{"compound": "tetragonal MnTiSr2O6", "space_group": "P4/mmm", "system": "-1.6% biaxial strain in the (001) plane", "method": "PBEsol", "remark": "not the ground state", "(001) out-of-plane strain [%]": 0.999}
{"compound": "δ′-Ti2N", "space_group": "I41/amd", "system": "-1.6% biaxial strain in the (001) plane", "method": "PBE", "(001) out-of-plane strain [%]": 0.934}
{"compound": "In2BAlN4", "space_group": "I-4", "system": "-1% biaxial strain in the (001) plane", "method": "PBEsol", "(001) out-of-plane strain [%]": 1.224}
{"compound": "tetragonal Mn2AsCl", "space_group": "P4mm", "system": "-1.2% biaxial strain in the (001) plane", "method": "rev-vdW-DF2", "(001) out-of-plane strain [%]": 1.531}